First-principles data

Within GGA-PBEsol, an ultrathin sheet of As₂Se₂S is found to have an average electron effective mass of 0.81 m_0.
Within r²SCAN, P substituting for N (site 1 of 3) in Hf3Ti2N5 in C2/m (1 in 15) (remark: doubtful: it includes the strain energy of another functional's geometry) is found to have a substitutional energy of 3.33 eV.
Within MACE-MPA-0 (machine-learned potential), a neutral hafnium-site vacancy (VHf) (15-fold site) in hexagonal Hf₅Ga₃ in P6₃/mcm, hexagonal (32-atom cell, Ga-rich) is found to have a defect formation energy of 2.37 eV.
Within GGA-PBEsol, a (100)-oriented orthorhombic YMO surface (11.2 Å film) is found to have a work function φ of 4.01 eV.
Within GGA-PBE, monoclinic YAl₅N₆ in C2/m, monoclinic is found to have a bulk modulus B_0 of 216 GPa.
tetragonal ScSbO₄ in I4̄, tetragonal was studied in r²SCAN, where its unit-cell parameter a equals 6.060 angstrom and its unit-cell parameter c equals 8.705 angstrom.
Within SevenNet-0+D3(BJ) (machine-learned potential), a neutral indium-site vacancy (VIn) in cubic NaSrIn₃P₄ in P4̄3m, cubic (36-atom cell, from the pure elements) is found to have a defect formation energy of 2.13 eV.
monoclinic InGaAl₂O₆ in Pm, monoclinic was studied in revPBE, where its computed energy gap equals 2.61 eV.